Task: estimate the GGA-PBEsol result for a Cr substitutional on Ni in nickel monosilicide (Pnma, no. 62) (remark: it's magnetic in only some functionals).
Answer: local magnetic moment of the Cr defect atom, positive when parallel to the cell's total moment 0.00 Bohr magnetons

Q: What does GGA-PBEsol give for Cr on Ta's site in Ta (Im-3m) (remark: it's magnetic in only some functionals)?
A: The local magnetic moment of the Cr defect atom, positive when parallel to the cell's total moment is 0.00 Bohr magnetons.

Q: What does RPBE give for Cr on Al's site in Al3Sc (Pm-3m)?
A: The local magnetic moment of the Cr defect atom, positive when parallel to the cell's total moment is 3.24 Bohr magnetons.